SCAN+rVV10 run on Ba2S (space group No. 129), neutral native Ba interstitial, 24-atom host supercell, S-rich regime (remark: doubtful: it includes the strain energy of another functional's geometry) finished: energy of formation = 4.1 eV
DFT-HSE06 run on Ga2SeTe2 (space group No. 9), (010) surface plane, film thickness 14.0 Å finished: electron affinity = 4.1 eV
DFT-HSE06 run on Au4In (space group No. 87) (remark: doubtful: it includes the strain energy of another functional's geometry) finished: heat of formation = -0.1 eV per atom
SOGGA run on TaSi3C4 (space group No. 38), neutral Li interstitial, 32 atoms per supercell finished: N(E) within ~0.4 eV of E_F = 0.282 states/eV per atom